First-principles data

formula  space group  system  functional  remark  result  measured
B2BaHfO6  R-3  titanium incorporated on the hafnium sublattice, 1-in-4 replacement  HSE  -  theoretical largest spacing between adjacent energy levels near the Fermi level 4.717 eV; theoretical highest occupied to lowest unoccupied eigenvalue gap 4.717 eV  -
AlCu5  P3m1  zinc incorporated on the aluminum sublattice (site 1 of 2), x_Zn = 25%  GGA-PBEsol  -  DOS within ~0.4 eV of EF 0.310 states/eV per atom  -
LaMgSn  P63/mmc  indium incorporated on the magnesium sublattice, 1-in-12 replacement  LDA  doubtful: it includes the strain energy of another functional's geometry  ΔE_sub 0.1 eV  -
Al3As2In3P4  P3m1  sulfur incorporated on the phosphorus sublattice (site 4 of 4), 1-in-12 replacement  PET-OMat-S (machine-learned potential)  -  ΔE_sub -0.3 eV  -
Au2LaPt2  Immm  -  vdW-DF  -  DOS within ~0.4 eV of EF 0.358 states/eV per atom  -
CdHg2SeO6  P-1  N substituting for O (site 1 of 6), 1 in 24  HSE  -  theoretical largest spacing between adjacent energy levels near the Fermi level 2.350 eV; theoretical highest occupied to lowest unoccupied eigenvalue gap 2.350 eV; net spin magnetisation per cell 1 μB; largest on-site spin moment 0.636 μB  -
Cr2O3  Immm  -  HSE  not the ground state  theoretical energy band gap 2.8 eV  Cr2O3 (R-3c): band gap 3.4 eV
Cl6Fr2Ni  Fm-3m  -  GGA-PBEsol  -  Voigt–Reuss–Hill shear modulus 5.62 GPa; VRH-averaged elastic modulus E 14.49 GPa; elastic stiffness coefficient c11 17.47 GPa; elastic stiffness coefficient c12 8.43 GPa; elastic stiffness coefficient c44 6.51 GPa  -
HgO2Sr  -  (11-20)-oriented slab, thickness ~12 Å, Zn replacing the outermost Hg atoms  GGA-PBEsol  -  E_vac − E_VBM 4.5 eV  -
Zr3VIn2C2  P3m1  -  r²SCAN  -  unit-cell edge length a 3.291 Å; cell length c 14.61 Å; density 7.007 g/cm^3; average distance from each atom to its closest neighbor 2.435 Å; shortest interatomic distance d_min 2.116 Å  -
AlO3Sc  -  (010)-oriented slab, roughly 8 angstroms thick, using the ordered phase's crystallographic axes, outermost scandium atoms replaced by yttrium  GGA-PBEsol  -  average distance from each atom to its closest neighbor 1.834 Å; distance between the outermost atomic planes 6.790 Å; distance from a substituent to the closest unsubstituted atom of the slab 2.107 Å  -
La6NO5  C2/m  (010)-oriented surface, 5.4 Å thick film  r2SCAN+rVV10  -  γ_surf 1.5 J/m^2  -